cubic boron arsenide (space group F-43m), In_B defect, uncharged defects at 1E20/cm3, 300 K, relaxation-time approx.
functional: r2SCAN + T-matrix and Boltzmann transport
remark: this method missed its lab check
phonon frequency at 50% thermal conductivity accumulation: 4.0 THz
phonon mean free path at 50% cumulative thermal conductivity: 180 nm

zinc-blende GeSi (space group F-43m), interstitial B, ordered model, charge +1, no free-carrier scattering, 1e20 defects/cm³, 300 K, relaxation-time approximation
functional: r2SCAN + T-matrix and Boltzmann transport
remark: this method missed its lab check on dopants that give free carriers; the real, disordered material conducts heat much less well
phonon frequency at 50% thermal conductivity accumulation: 1.7 THz
phonon mean free path at 50% cumulative thermal conductivity: 1200 nm